compound	case	theory	remark	result
bare CuO(111)	reaction CuCl2* + NH3(g) → CuCl2(NH3)* at a top Cu atom (originally bonded to 3 O), 1.39 nm² cell	HSE06-D3(BJ)//r2SCAN+rVV10	not checked against measurements; a state may be metastable; r2SCAN+rVV10 distorts this crystal's cell	reaction energy for uptake of the ligand 0.10 eV
Al2O3 (amorphous, 7.2 surface F per nm²)	surface O atom (bonded to 3 Al; 3.7 Å below the adsorbate-free surface's top heavy atom) beside intact adsorbed GaEt3, 0.90 nm⁻² coverage	PBEsol ΔSCF on r2SCAN+rVV10 geometries	its lab check passed, but had no case like this; one small patch, and a learned potential made the glass; the surface is metastable, as it has a lower form; a bond of the surface opens	O 1s binding energy (referenced to the vacuum level of the adsorbate-free surface, calibrated to one measured line) 537.52 eV; O 1s BE shift from the substrate signal -0.22 eV